{"compound": "CaW2O2(PO4)2", "space_group": "No. 70", "method": "r²SCAN+U", "mass per unit volume [g/cc]": 5.81}
{"compound": "Ag4ZnGa3", "space_group": "No. 71", "method": "r2SCAN", "mass per unit volume [g/cc]": 8.64}
{"compound": "CaZnIrO5", "space_group": "C2/c", "method": "r2SCAN", "mass per unit volume [g/cc]": 6.36}
{"compound": "LaY2Cu2", "space_group": "P4/mbm", "method": "r2SCAN", "remark": "elastically unstable", "mass per unit volume [g/cc]": 6.04}
{"compound": "SrPdS2", "space_group": "No. 63", "method": "r2SCAN", "remark": "elastically unstable", "mass per unit volume [g/cc]": 4.56}
{"compound": "Sr3Cr2NbO9", "space_group": "No. 164", "method": "r²SCAN+U", "mass per unit volume [g/cc]": 5.63}
{"compound": "Fe3O2F2", "space_group": "No. 51", "method": "r²SCAN+U", "mass per unit volume [g/cc]": 4.70}
{"compound": "Sn2Nb2O7", "space_group": "C2/m", "method": "r2SCAN", "mass per unit volume [g/cc]": 5.66}
{"compound": "Mg3Pd4Cu", "space_group": "R-3m", "method": "r2SCAN", "remark": "elastically unstable", "mass per unit volume [g/cc]": 7.83}
{"compound": "Sr2Ni2Cu", "space_group": "No. 166", "method": "r²SCAN+rVV10", "remark": "elastically unstable", "mass per unit volume [g/cc]": 4.59}
{"compound": "Y6IrTe2", "space_group": "No. 189", "method": "r²SCAN+rVV10", "mass per unit volume [g/cc]": 6.78}
{"compound": "TiIr2Zn", "space_group": "No. 123", "method": "r2SCAN", "remark": "elastically unstable", "mass per unit volume [g/cc]": 14.6}